Within harmonic transition-state theory on optB88-vdW//rev-vdW-DF2, the reaction SiH3CH3* → SiH2CH3* + H* on Si-terminated IrSi(011) (axes b < a < c) precovered with 5.1 F per nm² (1.57 nm² cell) (remark: the same calculation in rev-vdW-DF2 missed its lab check on clean surfaces' barriers; any barrier to entering the layer is left out) is found to have a log10 of the probability of reaction per impinging gas molecule at 300 °C, provided the layer does not block it of 0.0.
Interstitial Ru in Al8SbAs7 [F-43m] (an ordered alloy) was studied in DD-RSH-CAM (remark: a lower state may be missing; this method missed its lab check), where its lowest stable charge state equals 0.00 e.
an O vacancy plus H close to the interface between orthorhombic-phase Hf0.5Zr0.5O2(100) and amorphous SiO2 (1.9 Å into the amorphous SiO2 from interface 1) was studied in HSE06 (remark: one site in one model; the passivant doesn't stay bonded at the defect; this method missed its lab check), where its trap energy above the o-Hf0.5Zr0.5O2 valence band maximum, +1/-1 transition equals 4.14 eV.
migration of Ta atoms through the bulk iridium lattice was studied in RPBE (remark: the same calculation in r2SCAN missed its lab check), where its energy difference between substitutional Ta and the most stable state of Ta there equals 0.00 eV and its energy of the Ta_Ir–V_Ir pair relative to the most stable Ta state there equals 1.46 eV.